First-principles data

AgCrF6 in P-1 by r2SCAN+U+rVV10 => Ag 4d orbital occupancy per atom 9.3, occupied Ag 4d band center relative to the valence band maximum -2.29 eV, Cr 3d orbital occupancy per atom 3.7, occupied Cr 3d band center relative to the valence band maximum -3.51 eV, F 2p orbital occupancy per atom 5.5, occupied F 2p band center relative to the valence band maximum -3.50 eV
FeGeF4 in Pmn2_1, #31 by r2SCAN+U => F 2p orbital occupancy per atom 5.7, occupied F 2p band center relative to the valence band maximum -4.95 eV
Sr2Pd4InSi3 in P-4m2 by r2SCAN meta-GGA => Si 3p orbital occupancy per atom 3.0, centre of gravity of the occupied Si 3p states with respect to the Fermi energy -3.05 eV
KGdCO3F2 in Fddd, #70 by r2SCAN meta-GGA => K 3p orbital occupancy per atom 6.0, occupied K 3p band center relative to the valence band maximum -11.30 eV, Gd 5d orbital occupancy per atom 1.1, occupied Gd 5d band center relative to the valence band maximum -3.96 eV, Gd 4f orbital occupancy per atom 7.1, occupied Gd 4f band center relative to the valence band maximum -2.52 eV
Sn4InAu3Ba2 in P-4m2, #115 by r2SCAN meta-GGA => In 5p orbital occupancy per atom 2.2, centre of gravity of the occupied In 5p states with respect to the Fermi energy -3.80 eV, Sn 5s orbital occupancy per atom 1.6, centre of gravity of the occupied Sn 5s states with respect to the Fermi energy -7.30 eV, Sn 5p orbital occupancy per atom 3.1, centre of gravity of the occupied Sn 5p states with respect to the Fermi energy -2.84 eV
InZnLaSe3 in Cmcm, #63 by r2SCAN+rVV10 => La 5d orbital occupancy per atom 1.8, La 4f orbital occupancy per atom 0.2, occupied La 4f band center relative to the valence band maximum -1.57 eV, Zn 3d orbital occupancy per atom 10, occupied Zn 3d band center relative to the valence band maximum -7.06 eV, In 5s orbital occupancy per atom 1.9
Ga2PtTi2 in P4/mbm, #127 by r2SCAN meta-GGA => Ga 4p orbital occupancy per atom 2.5, centre of gravity of the occupied Ga 4p states with respect to the Fermi energy -3.33 eV
Bi2SiO5 (bismuth metasilicate) in Pnma, #62 by r2SCAN meta-GGA => Bi 6s orbital occupancy per atom 1.8, occupied Bi 6s band center relative to the valence band maximum -8.36 eV, Bi 6p orbital occupancy per atom 1.3, occupied Bi 6p band center relative to the valence band maximum -4.05 eV, Si 3p orbital occupancy per atom 0.9, occupied Si 3p band center relative to the valence band maximum -5.00 eV